At the r2SCAN on HSE06 geometries level, a beryllium–magnesium defect pair (Be_Ga–Mg_Ga) in gallium mononitride (charge -1, spin 1/2, about C1 symmetry, nucleus: Ga with 4 N at 1.94 to 1.96 Å, 3.43 Å from the atom with the most spin) (remark: the isotropic part lacks core polarization; in a test radical the isotropic part was over 25% off the all-electron value) shows a ⁶⁹Ga isotropic hyperfine coupling of -27.8 MHz and an anisotropic part (A∥ − a_iso)/2 of the ⁶⁹Ga hyperfine interaction of 0.68 MHz.